Simulation summary

La₅PSe₄ (I4/mmm); r2SCAN+rVV10; 5d-projected local density of states at the Fermi level per eV per lanthanum atom 0.77; 4f-projected local density of states at the Fermi level per eV per lanthanum atom 0.17; 3p-projected local density of states at the Fermi level per eV per phosphorus atom 0.073; 4p-projected local density of states at the Fermi level per eV per selenium atom 0.065
Y3InAl3 (C2/m); r²SCAN; (ρλ)_max (worst transport axis) 36.6 ×10⁻¹⁶ Ω m²; current spin polarization 34 %
Bi₄Fe₅O₁₅Sr (P1); r2SCAN+U; formation enthalpy -1.6 eV atom⁻¹
C₄H₂₀N₄O₆P₂Zn (P2₁/c); r2SCAN+rVV10; mean atoms-in-molecules (AIM) basin volume for N 12.5 Å3; mean atoms-in-molecules (AIM) basin volume for H 4.0 Å3; mean atoms-in-molecules (AIM) basin volume for Zn 9.4 Å3; mean atoms-in-molecules (AIM) basin volume for C 9.8 Å3; mean atoms-in-molecules (AIM) basin volume for P 4.2 Å3; mean atoms-in-molecules (AIM) basin volume for O 17.8 Å3
Na2HgSnI6 (R3); r2SCAN+rVV10; cell volume per atom 39 A^3/atom
K2LiCrH6 (P-3m1); r2SCAN shifted to the HSE06 gap; photon energy at which the direct absorption coefficient reaches 1 μm⁻¹ 5.07 eV; calculated E_onset − Eg 0.31 eV; photon energy at which the direct absorption coefficient reaches 10 μm⁻¹ 5.70 eV; direct-transition absorption coefficient α(589 nm) 0.00 per μm; photovoltaic efficiency limit of a 0.5 μm film from direct optical transitions 0.0 %
Ba₂Cu₅Pd₅ (Pmmm); r²SCAN; mean atoms-in-molecules (AIM) basin volume for Ba 23.3 Å3; mean atoms-in-molecules (AIM) basin volume for Pd 18.7 Å3; mean atoms-in-molecules (AIM) basin volume for Cu 14.9 Å3
MgVP2O7 (P-1); r2SCAN+U; net magnetization 0.29 T
Ca₂HfO₆V (C2/m); r2SCAN+U; cell volume per atom 12 A^3/atom
Y4RuIr2 (R-3m); r²SCAN (remark: metallic, and in good metals electrons carry most of the heat); B/G 2.68; compressional wave velocity 4.19 km s⁻¹; vt 2.09 km s⁻¹; mean acoustic wave velocity 2.35 km s⁻¹; Debye temperature 248 K; minimal lattice thermal conductivity (k_min) 0.59 W m-1 K-1
Mg₂RhSc (I4/mmm); r²SCAN; occupation n_3d per Sc atom 2.0; occupied Sc 3d band center relative to the Fermi level -2.07 eV; occupation n_4d per Rh atom 8.6; occupied Rh 4d band center relative to the Fermi level -2.74 eV
B₂Ir₅La₂Mg (P4/mbm); r²SCAN; cell volume per atom 16 A^3/atom
UIBrF (R3m); r2SCAN+rVV10; formation enthalpy -2.4 eV atom⁻¹
Na6GaP3 (P-1); r²SCAN; formation enthalpy -0.5 eV atom⁻¹
C₈H₁₄B₂F₈N₂ (P2₁/c); r2SCAN+rVV10; hull distance 162 meV atom⁻¹; E_coh per atom 4.66 eV atom⁻¹; crystallographic density Dx 1.64 g/cm^3
Cd₂HgS₃ (Cc); r2SCAN+rVV10; stiffness coefficient c46 -7.2 GPa